The etch step (*O)(*Si)(*SiH)SiF + HF(g) + H2O(g) → (*Si)(*SiH)SiF2···*OH + H2O(g) (HF adding across the Si-O back bond, with H2O as the proton's relay; O inserted in one of its back bonds) on H-terminated Si(100)-(2×1) (one H per dimer atom) (1.18 nm² surface cell) was studied in HSE06-D3(BJ)//r2SCAN+rVV10 (remark: r2SCAN+rVV10 missed its lab check on barriers), where its activation barrier (from the adsorbed state) equals 0.78 eV, its transition-state energy (relative to the separated reactants) equals -0.04 eV and its reverse barrier (from the adsorbed products) equals 0.20 eV.

The reaction O-SiMe3* + O3 → O-SiMe2(CH2-OOOH)* (oxidant's insertion; following O-H* + SiMe3(NMe2) → O-SiMe3* + HNMe2; the grafted Si is bonded to one O of the surface) on α-cristobalite SiO2(101) with 4.9 single silanols per nm² (1.63 nm² cell) was studied in r2SCAN+rVV10 (remark: not checked against measurements; a spin crossing wasn't calculated; one determinant describes ozone poorly), where its activation barrier (from the adsorbed state) equals 0.65 eV, its transition-state energy (relative to the separated reactants) equals 0.29 eV, its reverse barrier equals 2.25 eV and its overall barrier (largest rise from any state to a later one) equals 0.65 eV.

Within r2SCAN+rVV10, the reaction N-H* + Ru(EtCp)(dmpd) → N-Ru(EtCp)* + Hdmpd (Ru(EtCp)(dmpd) = (2,4-dimethylpentadienyl)(ethylcyclopentadienyl)ruthenium) at a full inhibitor layer of butanal (bound by butanal → C4H8O*; 0.9 per nm²) on amorphous Si$_{3}$N$_{4}$ with surface densities of 4.3 NH$_{2}$ and 4.3 NH per nm² (1.16 nm² supercell) (remark: not checked against measurements; crowded by its periodic images; from a constrained structure, not a true saddle; its edge-sharing tetrahedra may be unusually reactive; one patch of a glass that a learned potential made; the slab has a lower form) is found to have an activation barrier (from the adsorbed state) of 1.56 eV.